- AuCuAgS<sub>2</sub> in Pmmn, superlattice with a 2 + 2 repeat: DFT (PBEsol) energy of formation -0.06 eV per atom
- Y<sub>3</sub>PSb<sub>2</sub> in I4/mmm: MN12-SX density of states within about 0.4 eV of the Fermi level 0.073 states/eV per atom
- Ir2Co3Ni3 in Pmn21, 2 + 2 superlattice: r2SCAN meta-GGA density 13.04 g/cm³, mean distance to the nearest neighbour 2.501 Å, lattice constant a 8.205 Å, lattice constant b 5.229 Å, lattice constant c 4.378 Å, mean distance from Co to its 12 nearest neighbours 2.553 Å
- AgAuAl2 in Pm, 1 + 1 superlattice: HSE06 hybrid DFT energy of formation -0.22 eV per atom
- CoSn2 in I4/mcm: DFT (PBEsol) energy of formation -0.14 eV per atom
- Ni4AlGaSi2Ge4 in P1, 1 + 1 superlattice: PET-OMat-S (machine-learned potential) bulk modulus 128 GPa
- InS in Pnnm: r2SCAN+D4 energy of formation -0.75 eV per atom [measured: formation enthalpy -138.1 kJ/mol (298.15 K)]
- YGaGe in P2/m, superlattice with a 1 + 1 repeat: r2SCAN meta-GGA energy of formation -0.69 eV per atom
- BaPdRuSiGe in C222, 2 + 2 superlattice: r2SCAN meta-GGA density of states within about 0.4 eV of the Fermi level 0.335 states/eV per atom
- Ir<sub>4</sub>SiGe in Pmc2<sub>1</sub>, superlattice with a 1 + 1 repeat: PET-OMat-S (machine-learned potential) bulk modulus 252 GPa
- Cd<sub>3</sub>MgSe<sub>4</sub> in R3m: HSE06 hybrid DFT volume 28.3 Å³ per atom
- Ni<sub>3</sub>Cd in P6<sub>3</sub>/mmc: HSE06 hybrid DFT (remark: doubtful: the cell isn't fully relaxed) calculated band gap 0.00 eV
- ZrTiAl<sub>6</sub> in I4mm, superlattice with a 1 + 1 repeat: r2SCAN meta-GGA energy of formation -0.48 eV per atom
- Ir3Co in I4/mmm: r2SCAN meta-GGA (remark: doubtful: it includes the strain energy of another functional's geometry) energy of formation 0.01 eV per atom
- Cs<sub>2</sub>MoI<sub>6</sub> in P-3m1: SCAN density of states within about 0.4 eV of the Fermi level 0.578 states/eV per atom, spin polarisation near the Fermi level 65.03 %, largest spin moment on one atom 1.990 μB
- NbSnAs in P4/nmm: SCAN density of states within about 0.4 eV of the Fermi level 0.308 states/eV per atom